* SiGe (space group Pmmn), Al substituting for Si, 1 in 16: PBEsol ΔE<sub>sub</sub> 0.51 eV
* InGa<sub>2</sub>PAs<sub>2</sub> (space group #8), S dopant on an As site (next to 3 Ga and 1 In), 1 in 12: LDA (remark: doubtful: it includes the strain energy of another functional's geometry) ΔE<sub>sub</sub> 0.05 eV
* PtAg<sub>8</sub> (space group #139), Pd dopant on an Ag site (next to 10 Ag and 2 Pt), 1 in 24: r2SCAN ΔE<sub>sub</sub> -0.18 eV
* ordered Ba<sub>0.5</sub>Ca<sub>0.5</sub>S (space group #194), Na dopant on a Ca site, 1 in 8: HSE06 (remark: doubtful: it includes the strain energy of another functional's geometry) ΔE<sub>sub</sub> 4.30 eV
* rock-salt indium(III) arsenide, Hg dopant on an In site, 1 in 16: PBEsol ΔE<sub>sub</sub> 0.55 eV
* InAl<sub>4</sub>P<sub>2</sub>As<sub>3</sub> (space group #44), Mg dopant on an Al site (site 1 of 4), 1 in 12: mBEEF (remark: doubtful: it includes the strain energy of another functional's geometry) ΔE<sub>sub</sub> 1.01 eV
* Zr<sub>2</sub>AgSe<sub>4</sub> (space group #141), W dopant on a Zr site, 1 in 8: HSE06 ΔE<sub>sub</sub> 3.07 eV
* thortveitite-type Sc2Ge2O7 (space group C2/m), Be substituting for Ge, 1 in 6: PBEsol ΔE<sub>sub</sub> 2.78 eV
* Ti<sub>6</sub>PtAu (space group #200), Cu dopant on an Au site, 1 in 4: PBEsol ΔE<sub>sub</sub> 1.41 eV
* Cu2RhSe4 (space group P2/m), P substituting for Se (next to 2 Cu and 2 Rh), 1 in 16: PET-OMAD-S (machine-learned potential) ΔE<sub>sub</sub> 0.58 eV
* Ti2Pd3In (space group P-3m1), Sc substituting for Ti (next to 3 In, 8 Pd and 3 Ti), 1 in 12: PBEsol ΔE<sub>sub</sub> -0.87 eV
* In<sub>4</sub>Al<sub>3</sub>P<sub>4</sub>As<sub>3</sub> (space group #8), Si dopant on an As site (site 2 of 3), 1 in 9: r2SCAN ΔE<sub>sub</sub> 1.87 eV